DFT results

Calculations on Sc₂O₃ in No. 164 (uniaxial [112̄0] strain of +3.6%, laterally clamped) with PET-MAD-S 1.6 (machine-learned potential) yield an E_strain of 12.56 meV/atom and a uniaxial stress (tension positive) of 9.836 GPa.